Computed values

According to HSE06 ΔSCF on r2SCAN geometries, an O atom (neighbours Ga at 1.88 Å (which has 5 O), Ga at 1.96 Å (5 O), In at 2.19 Å (6 O), In at 2.33 Å (6 O)) in amorphous In-Ga-O with In:Ga = 1:5 (melt-quench model no. 4, without defects) (remark: not checked against measurements; a learned potential made the glass) has an O 1s core-level shift (CLS) from the mean O binding energy in the pristine film of 0.02 eV.